Mn5Se2S3 (R3m); r2SCAN+rVV10; density: 3.93 g/cm³; energy above competing phases: 19 meV/atom; cohesive energy: 4.21 eV/atom